DFT results

Formula; Symmetry; Case; Method; Theoretical band gap [eV]; lab value
WZnAl2; I4/mmm; -; HSE06 hybrid DFT; 0.00; -
1T-VS2; -; P = 4.5 GPa; HSE06+D3(BJ); 0.00; -
ordered Mg0.75Zn0.25S0.5Se0.5; P3m1; fixed Cd3ZnS2Se2 cell; vdW-DF; 1.83; -
chalcopyrite AgGaS2; -; under biaxial strain of -1.6% in the (110) plane; HSE06 hybrid DFT; 2.33; unstrained AgGaS2 (I-42d): band gap = 2.6 eV